DFT results

When tetragonal Al2Ru (space group I4/mmm, no. 139) (uniaxial [001] strain of +0.75%) is calculated with r2SCAN (remark: without LO-TO splitting), the ω_max(Γ) is 452 cm⁻¹.